Calculated properties

neutral complex [Pt(NO3)(OH)3(H2O)2] in water, octahedral, singlet, ligand bound by 1 O; ligand, in any protonation state: nitrate
functional: ωB97M-V/SMD//B3LYP-D4 with no outer waters
E_HOMO: -10.482 eV
lowest unoccupied MO energy (orbital may be spatially diffuse): -0.008 eV
ΔE_solv (continuum model): -150.1 kJ mol⁻¹
electric dipole moment: 11.73 D

aqueous [Ge(C2H5NO2)(OH)(H2O)]⁺, trigonal pyramidal, singlet, ligand bound by 1 carboxyl O, protonated at amine N; ligand, in any protonation state: glycinate
functional: ωB97M-V/SMD//B3LYP-D4 with no outer waters
E_HOMO: -9.562 eV
lowest unoccupied MO energy (orbital may be spatially diffuse): 0.904 eV
ΔE_solv (continuum model): -336.6 kJ mol⁻¹
dipole moment about the center of mass: 13.37 D

[Mg(HSO4)(H2O)5]⁺(aq), octahedral, singlet, ligand bound by 1 sulfuryl O, protonated at sulfuryl O; ligand, in any protonation state: sulfate
functional: ωB97M-V/SMD//B3LYP-D4 with no outer waters
E_HOMO: -10.821 eV
lowest unoccupied MO energy (orbital may be spatially diffuse): 0.381 eV
ΔE_solv (continuum model): -498.4 kJ mol⁻¹
dipole moment about the center of mass: 27.14 D

neutral complex [Hf(C6H5O)(OH)3(H2O)2] in water, distorted octahedral, singlet, ligand bound by 1 phenolic O; ligand, in any protonation state: phenolate
functional: ωB97M-V/SMD//B3LYP-D4 with no outer waters
E_HOMO: -8.384 eV
lowest unoccupied MO energy (orbital may be spatially diffuse): 0.668 eV
ΔE_solv (continuum model): -183.0 kJ mol⁻¹
electric dipole moment: 14.00 D

neutral complex [Sn(C2H4NO2)2] in water, distorted pyramidal, with the ion at the apex, singlet, ligand bound by 2 amine N and 2 carboxyl O; ligand, in any protonation state: glycinate
functional: ωB97M-V/SMD//B3LYP-D4 with no outer waters
E_HOMO: -8.917 eV
lowest unoccupied MO energy (orbital may be spatially diffuse): 0.835 eV
ΔE_solv (continuum model): -140.3 kJ mol⁻¹
electric dipole moment: 10.98 D

neutral complex [Ru(NO3)(OH)3(H2O)2] in water, octahedral, triplet, ligand bound by 1 O; ligand, in any protonation state: nitrate
functional: ωB97M-V/SMD//B3LYP-D4 with no outer waters
E_HOMO: -9.981 eV
lowest unoccupied MO energy (orbital may be spatially diffuse): -1.394 eV
ΔE_solv (continuum model): -149.5 kJ mol⁻¹
electric dipole moment: 13.02 D

aqueous [Ta(C2H4O2)(OH)4]⁻ ion, distorted octahedral, singlet, ligand bound by 2 alcohol O; ligand, in any protonation state: ethylene glycol
functional: ωB97M-V/SMD//B3LYP-D4 with no outer waters
E_HOMO: -9.547 eV
lowest unoccupied MO energy (orbital may be spatially diffuse): 0.908 eV
ΔE_solv (continuum model): -291.6 kJ mol⁻¹
dipole moment about the center of mass: 4.77 D

[Ti(C6H4O2)(H2O)4]⁺(aq), octahedral, doublet, ligand bound by 2 phenolic O; ligand, in any protonation state: catecholate
functional: ωB97M-V/SMD//B3LYP-D4 with no outer waters
E_HOMO: -7.693 eV
lowest unoccupied MO energy (orbital may be spatially diffuse): 0.450 eV
ΔE_solv (continuum model): -431.3 kJ mol⁻¹
dipole moment about the center of mass: 20.47 D

[Au(C5H7O2)(OH)(H2O)2]⁺(aq), square planar, singlet, ligand bound by 1 C; ligand, in any protonation state: acetylacetonate
functional: ωB97M-V/SMD//B3LYP-D4 with no outer waters
E_HOMO: -10.208 eV
lowest unoccupied MO energy (orbital may be spatially diffuse): -1.244 eV
ΔE_solv (continuum model): -331.4 kJ mol⁻¹
dipole moment about the center of mass: 7.95 D

PtCl2(OH)2²⁻ ion in water solution, square planar, singlet
functional: ωB97M-V/SMD//B3LYP-D4 with no outer waters
E_HOMO: -7.981 eV
lowest unoccupied MO energy (orbital may be spatially diffuse): 0.973 eV
ΔE_solv (continuum model): -823.6 kJ mol⁻¹
dipole moment about the center of mass: 2.25 D

Hf(C3H4O3)(H2O)6²⁺ (aq), dodecahedral, singlet, ligand bound by 1 alcohol O and 1 carboxyl O; ligand, in any protonation state: L-lactate
functional: ωB97M-V/SMD//B3LYP-D4 with no outer waters
E_HOMO: -9.981 eV
lowest unoccupied MO energy (orbital may be spatially diffuse): 0.359 eV
ΔE_solv (continuum model): -1045.8 kJ mol⁻¹
dipole moment about the center of mass: 24.42 D

aqueous [Hf(HPO4)2(OH)(H2O)2]⁻, pentagonal bipyramidal, singlet, ligand bound by 4 phosphoryl O, protonated at phosphoryl O ×2; ligand, in any protonation state: phosphate
functional: ωB97M-V/SMD//B3LYP-D4 with no outer waters
E_HOMO: -10.459 eV
lowest unoccupied MO energy (orbital may be spatially diffuse): 0.619 eV
ΔE_solv (continuum model): -442.2 kJ mol⁻¹
dipole moment about the center of mass: 16.65 D

aqueous [Ca(C2H5O7P2)(H2O)6]⁻ ion, distorted capped trigonal prismatic, singlet, ligand bound by 1 phosphoryl O, protonated at alcohol O and phosphoryl O; ligand, in any protonation state: 1-hydroxyethane-1,1-diphosphonate
functional: ωB97M-V/SMD//B3LYP-D4 with no outer waters
E_HOMO: -9.357 eV
lowest unoccupied MO energy (orbital may be spatially diffuse): 0.541 eV
ΔE_solv (continuum model): -563.2 kJ mol⁻¹
dipole moment about the center of mass: 25.85 D

[Au(C3H4N2)2(H2O)2]³⁺ in aqueous solution, square planar, singlet, ligand bound by 2 ring N, protonated at ring N ×2; ligand, in any protonation state: imidazole
functional: ωB97M-V/SMD//B3LYP-D4 with no outer waters
E_HOMO: -10.035 eV
lowest unoccupied MO energy (orbital may be spatially diffuse): -2.089 eV
ΔE_solv (continuum model): -1683.7 kJ mol⁻¹
dipole moment about the center of mass: 3.95 D

aqueous [Hf(C2H5O2)(OH)(H2O)6]²⁺, dodecahedral, singlet, ligand bound by 1 alcohol O, protonated at alcohol O; ligand, in any protonation state: ethylene glycol
functional: ωB97M-V/SMD//B3LYP-D4 with no outer waters
E_HOMO: -10.226 eV
lowest unoccupied MO energy (orbital may be spatially diffuse): 0.425 eV
ΔE_solv (continuum model): -873.1 kJ mol⁻¹
dipole moment about the center of mass: 11.30 D

neutral complex [Cd(C2H4NO2)(OH)(H2O)4] in water, octahedral, singlet, ligand bound by 1 amine N; ligand, in any protonation state: glycinate
functional: ωB97M-V/SMD//B3LYP-D4 with no outer waters
E_HOMO: -9.937 eV
lowest unoccupied MO energy (orbital may be spatially diffuse): 0.519 eV
ΔE_solv (continuum model): -233.5 kJ mol⁻¹
electric dipole moment: 15.87 D